Simulation summary

BEEF-vdW predicts that Zn substituting for Hg in CdHg3Se3Te (R3m) (1 in 12) (remark: doubtful: it includes the strain energy of another functional's geometry) has a substitutional energy of -1.09 eV.
HSE06 predicts that Co_Cu in SrCuBi (P6_3/mmc) (site fraction 1/8) (remark: doubtful: it includes the strain energy of another functional's geometry) has a substitutional energy of 0.83 eV.
r²SCAN gives Mg_In (site 3 of 5) in In5Ga2As2Sb5 (Cm) (site fraction 1/15) a substitutional energy of 0.15 eV.
r²SCAN+D3(BJ) predicts that Bi_Se (site 6 of 7) in ordered Sn0.75Ge0.25S0.25Se1.75 (P3m1) (site fraction 1/21) (remark: doubtful) has a substitutional energy of 1.70 eV.
HSE06 predicts that Ge_In in L12 Pt3In (Pm-3m) (site fraction 1/8) has a substitutional energy of 0.49 eV.
HSE06 gives Zn substituting for Al (site 1 of 2) in Ga3AlN3As (Cm) (1 in 4) (remark: doubtful: it includes the strain energy of another functional's geometry) a substitutional energy of 1.78 eV.
GGA-PBEsol predicts that Zn_Mn in Mn2VPO7 (Cm) (site fraction 1/8) (remark: doubtful: the cell isn't fully relaxed) has a substitutional energy of 0.03 eV.
r²SCAN gives Sn substituting for Ga (site 3 of 3) in Y4ZnGa3 (Pmm2) (1 in 12) a substitutional energy of -0.23 eV.
HSE06 predicts that Al substituting for Cd in Fr2CdSe2 (Ibam) (1 in 6) has a substitutional energy of 0.46 eV.
vdW-DF-C09 gives Te_Sb (next to 5 In and 1 Sb) in In3AsSb2 (Cm) (site fraction 1/8) (remark: doubtful: it includes the strain energy of another functional's geometry) a substitutional energy of -0.45 eV.
optB88-vdW predicts that Pb_Lu in LiLuC2O6 (R-3) (site fraction 1/4) (remark: doubtful: it includes the strain energy of another functional's geometry) has a substitutional energy of 7.57 eV.
SCAN+rVV10 gives Mo substituting for Sc (next to 5 As and 1 Te) in Sc4As3Te (Cmmm) (1 in 16) (remark: doubtful: it includes the strain energy of another functional's geometry) a substitutional energy of 4.22 eV.
MS1 gives Ga_Ni in Ti2Ni (Fd-3m) (site fraction 1/8) (remark: doubtful: it includes the strain energy of another functional's geometry) a substitutional energy of -0.06 eV.
PET-MAD-S 1.6 (machine-learned potential) gives Cd substituting for Sn in ZrAgZnSn (Pmmm) (1 in 8) a substitutional energy of 0.71 eV.
GGA-PBEsol predicts that In_Ge in TaNb2Ge2 (P4/mbm) (site fraction 1/12) has a substitutional energy of 1.72 eV.
r²SCAN predicts that Pb_Mn in CsMnTe2 (P-1) (site fraction 1/8) has a substitutional energy of 1.06 eV.
HSE06 gives Au_Ge (site 4 of 5) in SnGe5SeTe5 (P1) (site fraction 1/10) (remark: doubtful: this method may have relaxed the cell to another structure than the given one) a substitutional energy of 0.36 eV.
SevenNet-0 (machine-learned potential) gives Ni substituting for Cu (next to 4 Cu, 2 Ge and 6 Zn) in Cu6Zn5Ge (P2/m) (1 in 12) a substitutional energy of -0.47 eV.
MACE-MPA-0 (machine-learned potential) gives Sc substituting for Cu in CaCuO2 (P4/mmm) (1 in 8) a substitutional energy of -5.04 eV.
PET-MAD-S 1.6 (machine-learned potential) gives Al_Sn in Mg9GaSn2 (P4/mmm) (site fraction 1/8) a substitutional energy of 0.61 eV.
PET-OMAD-S (machine-learned potential) gives vanadium substituting for Hf in HfIrCuAl (F-43m) (site fraction 1/8) a substitutional energy of 0.82 eV.
MACE-MPA-0 (machine-learned potential) predicts that Gd_Sc in 2H-ScCuO2 (site fraction 1/8) has a substitutional energy of 0.72 eV.
SCAN+rVV10 gives Fe_Mn in MnTe2 (P-3m1) (site fraction 1/9) (remark: doubtful: it includes the strain energy of another functional's geometry) a substitutional energy of 1.22 eV.
PET-OMat-S (machine-learned potential) predicts that Hf_Gd in GdH2O2Cl (P2_1/m) (site fraction 1/4) has a substitutional energy of 1.58 eV.